DFT results

trigonal GaMnInF6 [P312, #149], +3% isotropic strain within the (0001) plane / DFT (r2SCAN) / min. optical phonon freq. at Γ (imag. as negative) 51.63 cm^-1
EuZnSi [P63/mmc] / DFT (r2SCAN) / enthalpy of formation -0.60 eV per atom
rhombohedral GaSi2Ge [R3m, #160] / PET-OMat-S (machine-learned potential) / volume 18.7 Å3/atom
hexagonal Ta2Hf3Sc [P-62m, #189] / MACE-MPA-0 (machine-learned potential) / enthalpy of formation 0.12 eV per atom
monoclinic Sn5PbS6 [C2/m, #12] / hybrid DFT (HSE06) / volume 24.7 Å3/atom
Al3B4N7 [R3m], at 5 GPa / DFT (r2SCAN) / lattice parameter along the a axis 2.791 Å / length of lattice vector c 48.02 Å / ρ_calc 3.417 g cm⁻³ / average nearest-neighbor distance 1.611 Å / min. Al–1NN distance 1.776 Å / longest Al bond length in the first coordination shell 1.863 Å
tetragonal Cd3SnTe4 [I-42m, #121] / HSEsol / calculated direct band gap 1.964 eV
tetragonal InNbTiHf [P4mm, #99] / r²SCAN+SOC / density of states N(E) averaged over approximately E_F ± 0.2 eV 0.919 states/eV per atom / ⟨v_F⟩ 3.469 10⁵ m/s
monoclinic HgZn2SbI3 [Pm, #6] / DFT (LDA) / volume 35.2 Å3/atom
BaLaPd2P2 [P-3m1], at 1.5 GPa / DFT (PBEsol) / min. optical phonon freq. at Γ (imag. as negative) 71.73 cm^-1
TaPd [P4/nmm] / PBEsol+SOC / density of states N(E) averaged over approximately E_F ± 0.2 eV 0.582 states/eV per atom / ⟨v_F⟩ 4.266 10⁵ m/s
tetragonal W3Nb2V [P4/mmm, #123] / MACE-MPA-0 (machine-learned potential) (remark: without LO-TO splitting) / highest Γ-point phonon frequency 271 cm^-1
cubic BNbO4 [F-43m, #216] / DFT (PBEsol) (remark: without LO-TO splitting) / highest Γ-point phonon frequency 1116 cm^-1
Sc2ZrIn [P4/mmm] / PET-OMAD-S (machine-learned potential) (remark: doubtful: it relaxed to a cell whose proportions differ from the given one's by over 8%) / enthalpy of formation -0.26 eV per atom
cubic BiRhZr [F-43m, #216] / MS0 / volume 21.6 Å3/atom
trigonal ZnBe3S3Se [P3m1, #156] / DFT (PBEsol) / m_e* 0.45 m_0